Simulation summary

In-doped wurtzite GaN with In on 16.7% of cation sites, (0001)-oriented film at 0% epitaxial strain, biaxial, one Ga40In8N48 special quasirandom structure, uniform switching through the hexagonal layered (h-BN-type) phase by r2SCAN+rVV10 (remark: not checked against measurements) => ferroelectric switching barrier 552.3 meV per formula unit, energy difference between the reversed and initial states at fixed dopant positions 0.2 meV per formula unit, Psp (half the switching charge along c) 128.8 μC/cm²
ferroelectric orthorhombic ZrO2 (space group Pca21) with 1.56% of the anion sites occupied by S, stress-free Zr32O63S supercell, lowest-barrier unconstrained polarization reversal pathway found in 32 f.u. by r²SCAN (remark: not checked against measurements; its saddle is one of uniform reversal) => ferroelectric switching barrier 41.1 meV per formula unit
nitrogen-doped polar orthorhombic HfO2 (space group Pca2_1), N on 3.12% of anion sites, compensating V_O on 1.56% of O sites, (111) film, -2% biaxial, Hf32O61N2 cell, uniform reversal (polar and spacer layers interchange) by r2SCAN+rVV10 (remark: not checked against measurements) => ferroelectric switching barrier 75.3 meV per formula unit, energy difference between the reversed and initial states at fixed dopant positions 39.0 meV per formula unit, Psp (half the switching charge along c) 55.3 μC/cm², out-of-plane spontaneous polarization 33.0 μC/cm²
polar Pca2₁ HfO2 containing Eu on 12.5% of cation sites together with compensating O-site vacancies on 3.12% of O sites, at zero stress, one Hf28Eu4O62 SQS realization, spatially uniform switching, roles of polar and spacer layers exchanged by r²SCAN (remark: not checked against measurements) => ferroelectric switching barrier 50.2 meV per formula unit, energy difference between the reversed and initial states at fixed dopant positions 44.7 meV per formula unit, Psp (half the switching charge along c) 40.8 μC/cm²
polar orthorhombic (Pca21) HfO2 with Y on 6.25% of the cation sites and compensating vacancies on 1.56% of the O sites, (001) film at -1% biaxial strain, one quasi-random Hf30Y2O63 cell, lowest unconstrained path found for polarization reversal in 32 formula units by r²SCAN (remark: not checked against measurements; the path passes a structure below both polar states) => ferroelectric switching barrier 32.0 meV per formula unit
polar orthorhombic ZrO2 (space group Pca2_1) with 3.12% of the cations replaced by Sc and 3.12% by V, 0 GPa, one Zr30ScVO64 quasirandom supercell, spatially uniform +P to −P switching, tetragonal pathway by PBEsol (remark: not checked against measurements; probably an upper bound) => ferroelectric switching barrier 27.2 meV per formula unit
Sn-alloyed polar Pca2₁ ZrO2 with Sn on 6.25% of cation sites, (001) film biaxially strained by 0%, one Zr30Sn2O64 SQS, P reversal in 32 f.u., lowest path found, path unconstrained by LDA (remark: not checked against measurements) => ferroelectric switching barrier 34.1 meV per formula unit
Si-alloyed polar Pca2₁ Hf0.25Zr0.75O2 with Si on 6.25% of cation sites, at zero stress, one Zr23Hf7Si2O64 SQS realization, spatially uniform switching, roles of polar and spacer layers exchanged by HSE06 on r2SCAN+rVV10 geometries (remark: not checked against measurements; a more distorted form of the stress-free polar phase is lower) => ferroelectric switching barrier 13.9 meV per formula unit
Li and Ga co-doped wurtzite ZnO (25% and 25% of cation sites, respectively), cell relaxed to zero stress, single Zn24Li12Ga12O48 SQS, all units switched together via the layered hexagonal phase by r²SCAN (remark: not checked against measurements) => ferroelectric switching barrier 79.3 meV per formula unit, energy difference between the reversed and initial states at fixed dopant positions 9.0 meV per formula unit, Psp (half the switching charge along c) 84.3 μC/cm²
polar Pca2₁ Hf0.5Zr0.5O2 containing Ca on 6.25% of cation sites together with compensating O-site vacancies on 3.12% of O sites, (001) epitaxial film, biaxial strain of -2%, alloy modelled by one Hf15Zr15Ca2O62 SQS, spatially uniform switching by oxygen transit through the metal planes, via Pbcm by PBEsol (remark: not checked against measurements) => ferroelectric switching barrier 122.6 meV per formula unit, energy difference between the reversed and initial states at fixed dopant positions 1.1 meV per formula unit, Psp (half the switching charge along c) 63.6 μC/cm²
Zn and Hf co-doped wurtzite AlN (8.33% and 8.33% of cation sites, respectively), (0001)-oriented film at -3% epitaxial strain, biaxial, one Al40Zn4Hf4N48 special quasirandom structure, uniform switching through the hexagonal layered (h-BN-type) phase by r²SCAN (remark: not checked against measurements) => ferroelectric switching barrier 587.9 meV per formula unit, energy difference between the reversed and initial states at fixed dopant positions 5.4 meV per formula unit, Psp (half the switching charge along c) 141.6 μC/cm²
polar Pca2₁ ZrO2 containing Lu on 6.25% of cation sites together with compensating O-site vacancies on 1.56% of O sites, film orientation (111), biaxial strain 0%, one Zr30Lu2O63 SQS, switching path: uniform, polar ↔ spacer layer swap by r2SCAN+rVV10 (remark: not checked against measurements) => ferroelectric switching barrier 34.2 meV per formula unit, energy difference between the reversed and initial states at fixed dopant positions 13.5 meV per formula unit, Psp (half the switching charge along c) 48.6 μC/cm², out-of-plane spontaneous polarization 28.3 μC/cm²
polar orthorhombic (Pca21) Hf0.75Zr0.25O2 with Ge on 6.25% of the cation sites, stress-free, one quasi-random Hf23Zr7Ge2O64 cell, uniform polarization reversal with oxygen crossing the cation planes, through Pbcm by r²SCAN (remark: not checked against measurements) => ferroelectric switching barrier 184.1 meV per formula unit, energy difference between the reversed and initial states at fixed dopant positions -0.2 meV per formula unit, Psp (half the switching charge along c) 79.3 μC/cm²
polar orthorhombic (Pca21) HfO2 with Sn on 6.25% of the cation sites, (111) film at 0% biaxial strain, one quasi-random Hf30Sn2O64 cell, lowest unconstrained path found for polarization reversal in 32 formula units by r2SCAN+rVV10 (remark: not checked against measurements) => ferroelectric switching barrier 55.3 meV per formula unit
Mg-doped wurtzite ZnS with Mg on 4.17% of cation sites, cell relaxed to zero stress, single Zn46Mg2S48 SQS, all units switched together via the layered hexagonal phase by HSE06 on r2SCAN+rVV10 geometries (remark: not checked against measurements) => ferroelectric switching barrier 323.3 meV per formula unit
polar orthorhombic (Pca21) HfO2 with N on 3.12% of the anion sites and H on 3.12% of the anion sites, stress-free, Hf32O60N2H2 cell, lowest unconstrained path found for polarization reversal in 32 formula units by r2SCAN+rVV10 (remark: not checked against measurements) => ferroelectric switching barrier 60.2 meV per formula unit
cation-deficient wurtzite Zn0.67Mg0.33O with 4.17% of cation sites vacant to compensate Ga on 8.33% of cation sites, no applied stress, one quasirandom Zn26Mg16Ga4O48 supercell, lowest-energy route found for polarity inversion of 48 f.u., path unconstrained by HSE06 on r2SCAN+rVV10 geometries (remark: not checked against measurements) => ferroelectric switching barrier 17.6 meV per formula unit
Zn and Ge co-doped wurtzite AlN (25% and 25% of cation sites, respectively), no applied stress, one quasirandom Al24Zn12Ge12N48 supercell, lowest-energy route found for polarity inversion of 48 f.u., path unconstrained by r2SCAN+rVV10 (remark: not checked against measurements) => ferroelectric switching barrier 104.3 meV per formula unit
polar Pca2₁ HfO2 containing Mg on 6.25% of cation sites together with compensating O-site vacancies on 3.12% of O sites, (111) epitaxial film, biaxial strain of 0%, alloy modelled by one Hf30Mg2O62 SQS, spatially uniform switching by oxygen transit through the metal planes, via Pbcm by r²SCAN (remark: not checked against measurements) => ferroelectric switching barrier 180.9 meV per formula unit, energy difference between the reversed and initial states at fixed dopant positions 18.8 meV per formula unit, Psp (half the switching charge along c) 69.9 μC/cm²
polar orthorhombic (Pca21) ZrO2 with N on 1.56% of the anion sites and H on 1.56% of the anion sites, stress-free Zr32O62NH supercell, lowest-barrier unconstrained polarization reversal pathway found in 32 f.u. by PBEsol (remark: not checked against measurements; its saddle is one of uniform reversal) => ferroelectric switching barrier 37.2 meV per formula unit
polar Pca2₁ ZrO2 containing La on 6.25% of cation sites together with compensating O-site vacancies on 1.56% of O sites, film orientation (111), biaxial strain -1%, one Zr30La2O63 SQS, switching path: uniform, polar ↔ spacer layer swap by HSE06 on r2SCAN+rVV10 geometries (remark: not checked against measurements) => ferroelectric switching barrier 36.2 meV per formula unit
Al-doped polar orthorhombic ZrO2 (Pca2₁) with Al on 6.25% of cation sites, compensating vacancies on 1.56% of O sites, and the dopants filling adjacent cation planes normal to b in turn, stress-free Zr30Al2O63 supercell, lowest-barrier unconstrained polarization reversal pathway found in 32 f.u. by r²SCAN (remark: not checked against measurements) => ferroelectric switching barrier 6.8 meV per formula unit
Pca2₁ ZrO2, (011)-oriented layer strained biaxially by 0%, whole-crystal polarization flip by way of the tetragonal polymorph by HSE06 on r2SCAN+rVV10 geometries (remark: not checked against measurements) => ferroelectric switching barrier 42.1 meV per formula unit
polar orthorhombic Hf0.5Zr0.5O2 (space group Pca2_1) with 12.5% of the cations replaced by Sc and 6.25% by W, at zero stress, one Hf13Zr13Sc4W2O64 SQS realization, spatially uniform switching, roles of polar and spacer layers exchanged by PBEsol (remark: not checked against measurements; another path to the same state is lower) => ferroelectric switching barrier 61.0 meV per formula unit